First-principles data

Compound	Symmetry	System	Method	Remark	Result
trigonal SnGeTe3	P-31m	-	MS2	-	electronic density of states near the Fermi level (within about 0.2 eV) 0.372 states/eV per atom
IrAsTe	Pca21	-2.25% uniaxial strain along [010]	TASK	doubtful	harmonic mean of the directional hole effective masses 0.317 m_0